Simulation summary

LiI (P6$_{3}$mc), under biaxial strain of -1.5% in the (0001) plane by PBE+D3 → average high-frequency dielectric constant 3.276, isotropically averaged refractive index n(λ → ∞) 1.810, double refraction (n$_{e}$ − n$_{o}$) 0.005 [measured: unstrained LiI (NaCl type, Fm-3m): refractive index = 1.96 (single crystal, at 470 nm); unstrained LiI (phase not stated): electronic permittivity = 3.8 (4 K)]
L12 Ni$_{3}$Fe, under biaxial strain of +3% in the (001) plane by LAK → magnetization M 1.4 Bohr magnetons per atom [measured: unstrained Fe0.25Ni0.75 (Pm-3m): saturation moment per atom = 1.22 μB (single crystal, 300 K, atomically ordered, volume magnetization)]
cubic K$_{2}$SiF$_{6}$ (Fm$\bar{3}$m), uniaxial [001] strain of +1.6% by BLYP → effective mass of electrons 0.55 m0
Zn$_{2}$PI, nanosheet, fixed Zn$_{2}$PBr cell by PBEsol → calculated E$_{gap}$ 1.2 eV
CaNi2O4 (I41/a), +2.4% biaxial strain in the (001) plane by MACE-MPA-0 (machine-learned potential) → elastic strain energy 4.525 meV per atom, half-trace of the in-plane stress tensor (compression negative) 2.565 GPa
Na$_{6}$Cl$_{5}$I (Cmmm) by PBEsol → atomic volume 24 Å^3/atom
Ba4Bi2PN (Amm2) by r2SCAN → ΔE$_{f}$ -0.8 eV per atom
TaTi$_{2}$VSi$_{4}$ (Pmmm) by PBE → distance from silicon to the furthest atom in its first coordination sphere 2.936 angstrom
Sc$_{4}$AlN$_{5}$ (I4/mmm) by PBE → ΔE$_{f}$ -1.7 eV per atom
GaBAs$_{2}$ (R3m) by PBEsol+D3 → calculated direct band gap 0.475 eV
ReMo3S7Se (P3m1), +2% (0001) biaxial strain by PBE+D3(BJ) (remark: doubtful) → N(E) within ~0.4 eV of E$_{F}$ 0.266 states/eV per atom, spin polarization near the Fermi level 18.17 %
Al$_{4}$P$_{3}$As (P$\bar{4}$m2), under biaxial strain of +2.25% in the (001) plane by LDA+SOC → calculated direct band gap 1.207 eV
α-quartz SiO2 (P3221), +1.5% biaxial strain in the (11-20) plane by PBE+D3(BJ) → elastic strain energy 1.921 meV per atom, half-trace of the in-plane stress tensor (compression negative) 1.619 GPa
GaScBN$_{3}$ (P3m1) by PBEsol → atomic volume 10 Å^3/atom
Pt$_{5}$InP (P4/mmm), under biaxial strain of -0.5% in the (110) plane by WC → N(E) within ~0.2 eV of E$_{F}$ 0.189 states/eV per atom
Ge$_{3}$Si (P$\bar{6}$m2), uniaxial [0001] strain of +3% by PBEsol → atomic volume 23 Å^3/atom
ReWS$_{4}$ (P$\bar{6}$m2) by LDA → N(E) within ~0.2 eV of E$_{F}$ 0.579 states/eV per atom
FeNi$_{2}$O$_{3}$ (P$\bar{3}$m1), under biaxial strain of +0.8% in the (10$\bar{1}$0) plane by PBEsol (remark: not the ground state) → atomic volume 9 Å^3/atom
CaCuO$_{2}$ (P4/mmm) by PBE → N(E) within ~0.2 eV of E$_{F}$ 0.173 states/eV per atom, average electron speed at the Fermi level 6.748 10⁵ m/s
AlB2-type TiB$_{2}$, P = 4 GPa by PBEsol (remark: without LO-TO splitting) → highest optical phonon frequency at Γ 919 cm-1
MoS$_{2}$, nanosheet, fixed MoSe$_{2}$ cell by Stillinger-Weber (force field) (remark: without LO-TO splitting) → highest optical phonon frequency at Γ 502 cm-1
AgO$_{4}$I (I$\bar{4}$2m), under biaxial strain of -1% in the (001) plane by HSE06+D3(BJ) → calculated E$_{gap}$ 1.6 eV [measured: unstrained AgO4I (I41/a): band gap = 1.69 eV (direct)]
In$_{2}$AlP$_{3}$ (P3m1) by GW (G0W0 from PBE) → calculated E$_{gap}$ 1.7 eV
ScTaO$_{4}$ (Cmc2$_{1}$) by MACE-MPA-0+D3(BJ) (machine-learned potential) (remark: without LO-TO splitting) → highest optical phonon frequency at Γ 966 cm-1
cubic perovskite SrMnO$_{3}$, fixed SrVO$_{3}$ cell by r2SCAN → magnetization M 0.6 Bohr magnetons per atom
SnZnSSe (P3m1) by revPBE → effective mass of electrons 0.43 m0
GeBi$_{2}$Sb$_{2}$Te$_{7}$ (P3m1) by HSE06@PBE (remark: doubtful: the step to a band edge, which was taken from another method's bands, may not hold here) → calculated E$_{gap}$ 0.5 eV
Ga$_{3}$AlP$_{3}$Sb (Pmm2) by r2SCAN (remark: doubtful) → effective mass of electrons 0.19 m0
HfTiO$_{4}$ (Pmn2$_{1}$), P = 6 GPa by PBE (remark: doubtful) → effective mass of electrons 1.58 m0
SnSe, nanosheet, both in-plane lattice constants changed by -2% by r2SCAN (remark: doubtful: it relaxed to a cell whose proportions differ from the given one's by over 8%) → elastic strain energy 5.656 meV per atom, average in-plane stress σ$_{2D}$ (+ tensile, − compressive) -0.975 N/m
CoPdSi$_{2}$ (P2$_{1}$) by PBE (remark: doubtful: it includes the strain energy of another functional's geometry) → ΔE$_{f}$ -0.4 eV per atom
Mo2S3Te (Imm2), at 6 GPa by PBE+D3(BJ) → distance from tellurium to the furthest atom in its first coordination sphere 2.678 angstrom, ΔV/V$_{0}$ -8.570 %